First-principles data

Within r2SCAN, Cu2AuAl (space group I4/mmm) (remark: metallic, and in good metals electrons carry most of the heat) is found to have a ratio of bulk modulus to shear modulus of 3.84, a longitudinal wave speed cL of 4.39 km/s, a transverse speed of sound of 1.93 km/s, a mean acoustic wave velocity of 2.18 km/s, a TD of 272 K and a minimum lattice thermal conductivity of 0.81 W/m-K.
Sc6CSb2 (space group Fm-3m) was studied in r2SCAN, where its ε2 at 3 eV excluding the intraband (Drude) term equals 11 and its ε2 at 5 eV excluding the intraband (Drude) term equals 10.
Within r2SCAN, Ni6GeTe2 (space group I4mm) is found to have an average QTAIM charge of Ni of 0.00 e, an average QTAIM charge of Ge of 0.18 e and an average QTAIM charge of Te of -0.07 e.
CsSr2Br5 (space group Immm) was studied in r2SCAN+rVV10, where its cell volume per atom equals 35.5 Å^3/atom.
Ta4NiRh (space group I422) was studied in r2SCAN, where its spectral reflectance R(λ) at 450 nm equals 57 %, its spectral reflectance R(λ) at 550 nm equals 59 %, its spectral reflectance R(λ) at 633 nm equals 61 % and its spectral reflectance R(λ) at 650 nm equals 62 %.
Within r2SCAN, CaZrIr4Si4 (space group P4/mmm) is found to have a Zr 4d electron count per atom (filled states) of 3.0, an occupied Zr 4d band centre relative to EF of -2.60 eV, an Ir 5d electron count per atom (filled states) of 8.1, an occupied Ir 5d band centre relative to EF of -3.79 eV, a Si 3p electron count per atom (filled states) of 3.0 and an occupied Si 3p band centre relative to EF of -4.64 eV.
Within r2SCAN, NiAu6Zn2 (space group C2/m) is found to have a real permittivity ε′ at 633 nm of -17 and an imaginary part of the dielectric function at 633 nm of 14.
Within r2SCAN, FeAl2Se4 (space group I-4) is found to have a stiffness coefficient c16 of -5.8 GPa.
Within r2SCAN+rVV10, CuAl(SO4)2Cl·14H2O (space group P-1) is found to have a stiffness coefficient c11 of 46.6 GPa, a stiffness coefficient c12 of 27.7 GPa, a stiffness coefficient c13 of 22.4 GPa, a stiffness coefficient c22 of 54.4 GPa, a stiffness coefficient c23 of 32.4 GPa and a stiffness coefficient c33 of 42.4 GPa.
Ba2SrNp3N8 (space group R3m) was studied in r2SCAN, where its Ba 5p electron count per atom (filled states) equals 5.9, its occupied Ba 5p band center relative to the valence band maximum equals -12.08 eV, its Np 6d electron count per atom (filled states) equals 2.0, its occupied Np 6d band center relative to the valence band maximum equals -2.77 eV, its Np 5f electron count per atom (filled states) equals 3.8 and its occupied Np 5f band center relative to the valence band maximum equals -1.17 eV.
Within r2SCAN+rVV10, Ba2PdCuSb2 (space group P-6m2) is found to have a bulk modulus of 55 GPa.
Within r2SCAN, ScZr12Zn3 (space group P4/mmm) is found to have a calculated Eg of 0.00 eV.
Hf2NbTe2 (space group I4/mmm) was studied in r2SCAN+rVV10, where its lightness (L*) equals 70, its CIELAB a* equals -1, its b* value equals -1 and its chroma C* equals 1.
Within r2SCAN+rVV10, Li2SnGeCl6 (space group R3) is found to have an electron effective mass in the ab plane of 1.2 m_e and an electron m* (∥ c) of 1.3 m_e.
YBiO2S (space group P3m1) was studied in r2SCAN, where its electron effective mass in the ab plane equals 0.60 m_e and its electron m* (∥ c) equals 0.72 m_e.
C10H8CuN2O6PV (space group P-1) was studied in r2SCAN+rVV10, where its bulk modulus equals 22 GPa.
CePa4O10 (space group I4/mmm) was studied in r2SCAN, where its minimum protactinium–oxygen bond distance d_min equals 2.29 angstrom and its minimum cerium–oxygen bond distance d_min equals 2.44 angstrom.
Within r2SCAN, VCu2Zn3 (space group P4/mmm) is found to have an unscreened Drude plasma frequency ħω_p of 5.21 eV, a smallest principal value of unscreened ħω_p of 3.27 eV, a lowest plasmon excitation energy of 14.27 eV, a plasmonic quality factor −ε1/ε2 at 633 nm of 0.24, an αs (opaque sample) of 35 % and a visible light transmission (VLT) through a 10 nm film of 19 %.
Within r2SCAN, MnIrGa (space group Pnma) is found to have a principal EFG component Vzz at the Mn site of 1.79 ×10²¹ V/m², an EFG asymmetry parameter η at the Mn site of 0.45, a Mn quadrupolar coupling constant CQ (absolute value) of 14.3 MHz, a highest Mn NQR frequency of 4.13 MHz, a principal EFG component Vzz at the Ga site of 4.82 ×10²¹ V/m² and an EFG asymmetry parameter η at the Ga site of 0.00.
BiScCr2O6 (space group R3) was studied in r2SCAN+U, where its bulk modulus equals 173 GPa.
Within r2SCAN+U, Y4Mn5ZrO15 (space group P1) is found to have a conduction-band effective mass of 4.00 m_e.
Within r2SCAN + spin-orbit coupling, TlPd2Se3 (space group P-3m1) is found to have a valence-band spin-splitting energy of 0.00 meV, a valence-band spin-splitting strength αv of 0.00 eV Å, a SOC-induced conduction-band spin splitting of 0.00 meV and a conduction band spin splitting parameter αc of 0.00 eV Å.
Pb2NiUS5 (space group Cmc2_1) was studied in HSE06, where its calculated minimum direct band gap equals 1.40 eV.
Within r2SCAN, Mg2ZnTeO6 (space group R3) is found to have a cell volume per atom of 10.7 Å^3/atom.